thermal ALD of Ir on Ir(111) from IrCl(CO)3, then O2, then NH3, doses: 10 Pa for 2 s then 100 Pa for 10 s then 100 Pa for 10 s, with 5 s purges
functional: a mean-field microkinetic model on rev-vdW-DF2 (worse than guessing on published processes)
remark: this model missed its lab check; the model has no sink for the precursor's carbon, so any that stays limits growth; the film may be impure; by-products leave only because the model's crowding weakens their binding; near this end, growth may be false, as it's under a layer whose volatility is assumed
bottom of the ALD process temperature window, scan of 50–400 °C: 175 °C

thermal ALD of Mo on Mo(111) from Mo((CH3)3CN)2(N(CH3)2)2, then O2, doses: 10 Pa for 2 s then 100 Pa for 10 s, with 5 s purges
functional: a mean-field microkinetic model on rev-vdW-DF2 (worse than guessing on published processes)
remark: this model missed its lab check; the model has no sink for the precursor's carbon, so any that stays limits growth; saturation is unsure, as dense layers rebuild the surface; rests on which adsorbates are assumed to crowd each other; the precursor may go on decomposing, so the real window may end far lower; the film may be impure
bottom of the ALD process temperature window, scan of 50–400 °C: 375 °C

thermal ALD of Ru on Ru(10-15) from Ru(acac)3, then H2O, doses: 10 Pa for 2 s then 100 Pa for 10 s, with 5 s purges, acac: acetylacetonate
functional: a mean-field microkinetic model on rev-vdW-DF2 (worse than guessing on published processes)
remark: this model missed its lab check; every site acts as a step edge in the model; the precursor already loosens a ligand as it lands; the model has no sink for the precursor's carbon, so any that stays limits growth; the precursor may go on decomposing, so the real window may end far lower; the film may be impure
bottom of the ALD process temperature window, scan of 50–400 °C: 200 °C

thermal ALD of Rh on Rh(211) from RhCp(CO)2, then H2, doses: 10 Pa for 2 s then 100 Pa for 10 s, with 5 s purges
functional: a mean-field microkinetic model on optB88-vdW//rev-vdW-DF2 (worse than guessing on published processes)
remark: this model missed its lab check; every site acts as a step edge in the model; the precursor already loosens a ligand as it lands; the model has no sink for the precursor's carbon, so any that stays limits growth
bottom of the ALD process temperature window, scan of 50–400 °C: 300 °C